{"compound": "monoclinic YP2", "space_group": "P21/c", "method": "r2SCAN+rVV10", "E_f [eV/atom]": -1.23}
{"compound": "L12 UIr3", "method": "r2SCAN meta-GGA", "E_f [eV/atom]": -0.67}
{"compound": "BaPd2Si", "space_group": "Pnma", "method": "r2SCAN meta-GGA", "density ρ [g/cm3]": 7.52, "energy relative to the most stable decomposition products [meV/atom]": 108, "E_coh per atom [eV/atom]": 4.37, "electronic density of states at the Fermi level N(EF) [per eV per atom]": 0.46}
{"compound": "Rb6PtTe", "space_group": "Amm2", "method": "rev-vdW-DF2", "E_f [eV/atom]": -0.33}